{"formula": "amorphous In-Ga-Zn oxide (In:Ga:Zn = 5:1:3)", "case": "Zn atom (bonded to 5 O; to 4 O without the defect; 3.47 Å from the defect) at an O vacancy (charge 0; the missing O was bonded to 4 In; nearest metals In at 1.7 Å, In at 1.9 Å, In at 2.1 Å, In at 2.6 Å and Zn at 3.2 Å)", "xc": "HSE06 on r2SCAN geometries", "remark": "such values missed their lab check; a learned potential made the glass; it may ionize in a larger cell", "quadrupole coupling C_Q of ⁶⁷Zn [MHz]": 35.3}
{"formula": "amorphous InGaZnO4 (a-InGaZnO4)", "case": "Zn atom (bonded to 4 O; 3.72 Å from the defect) at interstitial H (charge -1; as a hydroxyl; nearest metals Zn at 2.4 Å, Ga at 2.5 Å, Ga at 2.5 Å, In at 2.7 Å and Zn at 3.2 Å)", "xc": "r2SCAN", "remark": "such values missed their lab check; a learned potential made the glass; metals trap two of the electrons, and in HSE06 such forms are almost never as stable as charge +1; includes a lasting rearrangement of the glass", "quadrupole coupling C_Q of ⁶⁷Zn [MHz]": 16.1, "field-gradient asymmetry η": 0.74}
{"formula": "amorphous phase of In-Ga-Zn-O with 10:1:1 cation stoichiometry", "case": "Zn atom (bonded to 4 O; 3.79 Å from the defect) at an O vacancy (charge 0; the missing O was bonded to 2 In and 1 Ga; nearest metals In at 1.7 Å, In at 1.8 Å, Ga at 2.2 Å, In at 3.6 Å and Zn at 3.8 Å)", "xc": "r2SCAN", "remark": "such values missed their lab check; a learned potential made the glass; it may ionize in a larger cell", "quadrupole coupling C_Q of ⁶⁷Zn [MHz]": 30.4, "field-gradient asymmetry η": 0.28}
{"formula": "amorphous In-Zn oxide (In:Zn = 1:2)", "case": "Zn atom (bonded to 4 O at 1.91 to 1.98 Å), defect-free, quenched sample 1", "xc": "r2SCAN", "remark": "such values missed their lab check; a learned potential made the glass", "quadrupole coupling C_Q of ⁶⁷Zn [MHz]": 13.3, "field-gradient asymmetry η": 0.30}
{"formula": "amorphous phase of In-Ga-Zn-O with 2:1:1 cation stoichiometry", "case": "Zn atom (bonded to 4 O at 1.93 to 1.99 Å), pristine structure from quench run 1", "xc": "HSE06 on r2SCAN geometries", "remark": "such values missed their lab check; a learned potential made the glass", "quadrupole coupling C_Q of ⁶⁷Zn [MHz]": 16.0}
{"formula": "amorphous phase of In-Ga-Zn-O with 1:2:1 cation stoichiometry", "case": "Zn atom (bonded to 4 O; 2.70 Å from the defect) at interstitial H (charge -1; as H on metal; nearest metals Ga at 1.7 Å, Zn at 1.7 Å, Ga at 2.5 Å, Zn at 2.7 Å and Ga at 3.0 Å)", "xc": "HSE06 on r2SCAN geometries", "remark": "such values missed their lab check; a learned potential made the glass; usually not the lowest form at this charge; includes a lasting rearrangement of the glass; the sign means little, as η is near 1", "quadrupole coupling C_Q of ⁶⁷Zn [MHz]": 22.3}
{"formula": "amorphous In-Ga-Zn oxide (In:Ga:Zn = 3:2:1)", "case": "Zn atom (neighbours O at 1.94, 1.99, 2.03 and 2.03 Å; nearest metal Ga at 3.02 Å; 2.9 Å from the defect) at an O vacancy (charge +2; the missing O was bonded to 3 In and 1 Ga; nearest metals Ga at 2.1 Å, In at 2.3 Å, In at 2.4 Å, In at 2.8 Å and Zn at 2.9 Å)", "xc": "r2SCAN", "remark": "such values missed their lab check; a learned potential made the glass; includes a lasting rearrangement of the glass", "quadrupole coupling C_Q of ⁶⁷Zn [MHz]": 21.2, "field-gradient asymmetry η": 0.63}
{"formula": "amorphous In-Ga-Zn oxide (In:Ga:Zn = 2:1:2)", "case": "Zn atom (bonded to 4 O; 3.69 Å from the defect) at an O vacancy (charge 0; the missing O was bonded to 1 In, 1 Ga and 2 Zn; nearest metals Zn at 1.6 Å, Ga at 1.8 Å, Zn at 1.8 Å, In at 2.9 Å and Zn at 3.4 Å)", "xc": "LAK on r2SCAN geometries", "remark": "such values missed their lab check; a learned potential made the glass; the sign means little, as η is near 1", "quadrupole coupling C_Q of ⁶⁷Zn [MHz]": -27.7}
{"formula": "amorphous phase of In-Ga-Zn-O with 1:3:6 cation stoichiometry", "case": "Zn atom (bonded to 4 O; 2.47 Å from the defect) at interstitial H (charge -1; as a hydroxyl; nearest metals Zn at 2.5 Å, Zn at 2.5 Å, Zn at 2.6 Å, Zn at 2.8 Å and Zn at 3.0 Å)", "xc": "HSE06 on r2SCAN geometries", "remark": "such values missed their lab check; a learned potential made the glass; it may ionize in a larger cell; metals trap two of the electrons, and in HSE06 such forms are almost never as stable as charge +1", "quadrupole coupling C_Q of ⁶⁷Zn [MHz]": -21.0}
{"formula": "amorphous gallium zinc oxide with an atomic Ga:Zn ratio of 1:5", "case": "Zn atom (bonded to 4 O; 3.18 Å from the defect) at interstitial H (charge -1; as H on metal; nearest metals Zn at 1.6 Å, Zn at 1.7 Å, Zn at 3.2 Å, Zn at 3.2 Å and Zn at 3.2 Å)", "xc": "r2SCAN", "remark": "such values missed their lab check; a learned potential made the glass; usually not the lowest form at this charge", "quadrupole coupling C_Q of ⁶⁷Zn [MHz]": -23.1, "field-gradient asymmetry η": 0.42}
{"formula": "amorphous In-Zn oxide (In:Zn = 1:5)", "case": "Zn atom (bonded to 4 O; 3.98 Å from the defect) at an O vacancy holding one H (charge -1; as H on metal; the missing O was bonded to 1 In and 3 Zn; nearest metals Zn at 1.8 Å, Zn at 2.2 Å, In at 2.3 Å, Zn at 2.5 Å and Zn at 3.1 Å)", "xc": "r2SCAN", "remark": "such values missed their lab check; a learned potential made the glass; it may ionize in a larger cell; metals trap two of the electrons, and in HSE06 such forms are almost never as stable as charge +1; the sign means little, as η is near 1", "quadrupole coupling C_Q of ⁶⁷Zn [MHz]": 34.8, "field-gradient asymmetry η": 0.99}
{"formula": "amorphous phase of In-Ga-Zn-O with 1:1:4 cation stoichiometry", "case": "Zn atom (bonded to 5 O at 2.02 to 2.33 Å), pristine structure from quench run 1", "xc": "r2SCAN", "remark": "such values missed their lab check; a learned potential made the glass", "quadrupole coupling C_Q of ⁶⁷Zn [MHz]": 8.1, "field-gradient asymmetry η": 0.29}